Simulation summary

With r²SCAN ΔSCF on r²SCAN+rVV10 geometries, we obtain for a surface O atom (bonded to 2 Hf, and to Ta of the adsorbate; 0.1 Å above the adsorbate-free surface's top heavy atom) beside reacted Ta(NMe2)5 (split into C8H24N4Ta (on Hf and O) and C2H6N (on Hf)) on clean m-HfO2(001) (0.95 nm⁻² coverage) (remark: its lab check passed, but had no case like this; the surface is metastable, as it has a lower form; includes a rearrangement of the slab; other products may be lower) an O 1s BE (vs. E_vac of the adsorbate-free surface, one-point calibration to experiment) of 536.06 eV, an O 1s binding energy shift relative to the substrate peak of 0.01 eV, an O 1s CLS in the initial-state approximation, relative to the substrate peak of 0.13 eV and an O 1s XPS shift due to final-state effects, measured from the substrate's own peak of -0.12 eV. With DD-PBE0 on HSE06 geometries, we obtain for Mn on Zr's site in monoclinic ZrO2 (P21/c) (charge 0, spin 3/2, about C1 symmetry, nucleus: O with 1 Mn at 2.03 Å and 3 Zr at 2.17 to 2.31 Å, 2.03 Å from the atom with the most spin) an isotropic hyperfine interaction with the oxygen-17 nucleus of -0.27 MHz, a ¹⁷O anisotropic HFCC A_aniso (A∥ = A_iso + 2A_aniso) of 2.08 MHz, a ¹⁷O NQCC of -2.81 MHz and a site spin magnetisation (Voronoi-cell integration) of -0.013 electrons. Calculations on O_i at the ⟨100⟩ edge dislocation in cubic Ta (Im-3m, #229) (b = ⟨100⟩, ξ ∥ ⟨011⟩, (011) glide plane, defect repeated periodically every 9.3 Å along the line) with RPBE on PBEsol geometries (remark: the same calculation in r2SCAN missed its lab check) yield a defect–dislocation binding energy, positive for attraction of 0.84 eV. Calculations on an O atom (bonded to 3 In at 2.08 to 2.19 Å; 3.0 Å from the defect's centre; 3.1 Å into the amorphous In2O3 from the interface) at an In vacancy with added 3 H (charge +2; 3.5 Å into the amorphous In2O3 from the interface) in a stack of amorphous HfO2 on amorphous In2O3 with PBEsol ΔSCF on HSE06 geometries (remark: atoms' shifts narrowly missed their lab check; one small model of the interface; includes a wider rearrangement of the stack) yield an EB(O 1s, with defect) − EB(O 1s, same atom without defect) of 0.16 eV, a contribution of initial-state effects to the oxygen 1s XPS shift compared with the same atom without the defect of 0.06 eV and a final-state (screening) contribution to the O 1s binding energy shift relative to the same atom in the defect-free structure of 0.10 eV. With r²SCAN, we obtain for PbSnSeTe in SnS-type monolayer form, Sn and Se up, Pb and Te down (optimized from a polar starting geometry) (remark: not checked against measurements) a lattice parameter (armchair) of 4.737 angstrom, a zigzag lattice constant of 4.405 angstrom, a vertical centre-to-centre distance between the highest and lowest atoms of 2.90 angstrom, an off-centre shift of the cations in the armchair direction of 0.358 angstrom, an in-plane 2D polarization of 252 pC/m and a V(top vacuum) − V(bottom vacuum) of -0.412 V. Calculations on gaseous V(O)Me3 (name: trimethyloxovanadium) with G0W0@ωB97X-D3(BJ)//ωB97X-D3(BJ) (remark: not checked against measurements) yield an IE of occupied level 7, numbered from the top with degenerate levels merged of 21.9 eV and an IE of occupied level 8, numbered from the top with degenerate levels merged of 27.6 eV. With GGA-PBEsol, we obtain for cubic Al2 Pt1 (Fm-3m, #225) (fluorite phase, relaxed tensile test along [111], constant confining pressure of 8 GPa, σ and ε referenced to the hydrostatically compressed crystal) a true stress in tension at 1% strain of 1.32 GPa, a true stress in tension at 2.5% strain of 3.06 GPa, a true stress in tension at 5% strain of 6.02 GPa and a true stress in tension at 7.5% strain of 8.68 GPa. With PBEsol ΔSCF on r²SCAN+rVV10 geometries, we obtain for a C atom (in C4H12NSi; bonded to 3 H and C; one of 2 alike) of the adsorbed product of the step Ge-H* + SiH2(NEt2)2 → Ge-SiH2(NEt2)* + HNEt2 on H/Ge(100)-(2×1) (1 ML, one H per dimer atom) (0.78 nm⁻² coverage) (remark: its lab check passed, but had no case like this; the product may have lower forms) a C 1s BE (vs. E_vac of the adsorbate-free surface, one-point calibration to experiment) of 289.49 eV. Calculations on the reaction HF(g) → F(surface) + 1/2 H2(g) on initially clean Si(111)-(2×2) adatom–rest-atom surface after adsorption of 19.5 F atoms per nm² (1.53 nm² supercell) with HSE06//r²SCAN+rVV10 (remark: r2SCAN+rVV10 missed its lab check on metals; a rebuilt layer, which a real surface needn't reach) yield a coverage-averaged reaction energy, 0 → this coverage of -1.37 eV. With RPBE at r²SCAN's lattice, we obtain for Hf on Y's site next to interstitial O in cubic Y2O3 (Ia-3) (charge -2, C1 symmetry, local vibrational mode: the highest of 3, mainly a stretch of Hf-O) (remark: its lab check passed, but had no case like this) a harmonic frequency of 670 1/cm. With r²SCAN with a full core hole, we obtain for an O atom (neighbours Ga at 1.87 Å (which has 4 O), Ga at 1.89 Å (4 O), Ga at 1.92 Å (5 O)) in amorphous gallium-zinc oxide (2:1 Ga:Zn) (no defects, quench #6, broadening = 1 eV, energy calibrated to expt. ZnO peak) (remark: not checked against measurements; a learned potential made the glass) a peak absorption cross section at the oxygen K edge (1st peak out of 2) of 1.25 Mb and an O K-edge absorption cross section at the 2nd of 2 peaks of 0.76 Mb. With r²SCAN+rVV10//rev-vdW-DF2, we obtain for the reaction Si3H8* → SiH3SiH2SiH2* + H* on Si-terminated tetragonal WSi2(112) precovered with 12.9 O per nm² (1.24 nm² cell) (remark: the same calculation in rev-vdW-DF2 missed its lab check on clean surfaces' barriers; the surface itself rearranges; may include a further rebuilding of the surface; it binds differently on the clean surface) a ΔΔE_TS (covered − clean, each vs. gas phase) of 0.65 eV. With r²SCAN, we obtain for the O atom (of those within 4 Å) whose 1s level changes most at an O vacancy (charge +2) in amorphous indium-gallium oxide (1:1 In:Ga) (remark: such values missed their lab check; a learned potential made the glass; some sites aren't minima in HSE06; some sites include a lasting rearrangement of the glass) a mean magnitude of the nuclear quadrupole coupling constant C_Q of ¹⁷O over the 3 sites bonded to 3 In of 4.78 MHz, a site-averaged magnitude of C_Q for ¹⁷O coordinated to 3 In and 1 Ga (9 sites) of 2.70 MHz, a mean magnitude of the nuclear quadrupole coupling constant C_Q of ¹⁷O over the 3 sites bonded to 4 In of 2.21 MHz and a site-averaged magnitude of C_Q for ¹⁷O coordinated to 1 In and 2 Ga (9 sites) of 4.53 MHz. Calculations on Rh on Zn's site in wurtzite ZnO (P63mc) (charge +2, spin 1/2, about Cs symmetry, nucleus: Zn with 4 O at 1.94 to 2.06 Å, 3.42 Å from the atom with the most spin, mean of 2 alike) with HSE (remark: the isotropic part lacks core polarization) yield a ⁶⁷Zn HFC tensor eigenvalue of least magnitude of 1.89 MHz, a ⁶⁷Zn HFC tensor eigenvalue of intermediate magnitude of 2.29 MHz and a largest-magnitude principal value of the ⁶⁷Zn hyperfine tensor of 4.20 MHz. Calculations on Al(N(CH3)2)2(Me-amd) adsorbed on Al/Ru-terminated RuAl(110) (Me-amd: N,N'-dimethylacetamidinate) with rev-vdW-DF2 (remark: this method missed its lab check) yield an adsorption energy, with more negative values meaning stronger binding of -2.69 eV and a formation energy referenced to solid Al and gas-phase CH4, NH3 and H2 of 4.02 eV. With GGA-PBEsol, we obtain for the A-B-A-B sequence of close-packed steps on the (0001)-oriented surface of hexagonal Ru (P63/mmc, #194) (vicinal (01-14) (terrace width 4.7 Å), single-layer steps of two alternating kinds, no reconstruction, Ru site with CN 11 (cutoff 3.15 Å)) an atomic shift from the bulk-truncated position perpendicular to the vicinal plane (positive toward the vacuum) of 0.05 angstrom, a mean bond strain with respect to the bulk crystal of 0.0 % and a centroid of the occupied d-projected DOS with respect to EF of -3.07 eV.